| Formula | System | Theory | Remark | Mean optical permittivity |
|---|---|---|---|---|
| Al,F-codoped polar orthorhombic ZrO2 (Pca2₁) with Al on 3.12% of cation sites and F on 1.56% of anion sites | stress-free, one quasi-random Zr31AlO63F cell | r2SCAN | not checked against measurements | 4.95 |
| Ti-doped monoclinic ZrO2 (P21/c) with 6.25% of cation sites substituted | stress-free, one quasi-random Zr30Ti2O64 cell | PBEsol | not checked against measurements | 5.42 |
| Y-substituted m-phase HfO2 (P21/c) with an Y cation fraction of 6.25% and a compensating O-vacancy fraction of 1.56% | stress-free, one quasi-random Hf30Y2O63 cell | HSE06 | not checked against measurements | 4.21 |
| Ga/Ta co-doped tetragonal Hf0.5Zr0.5O2 (P42/nmc) with 12.5% Ga and 12.5% Ta on the cation sites | stress-free, one quasi-random Hf12Zr12Ga4Ta4O64 cell | PBEsol | not checked against measurements; the tetragonal cell is distorted, and is tetragonal only on average; the cell is held, and may deform if free | 5.34 |